r²SCAN+rVV10 predicts that Ti$_{2}$Sn$_{3}$O$_{10}$ (space group P$\bar{4}$2$_{1}$m, no. 113) has a formation energy of -2.5 eV per atom.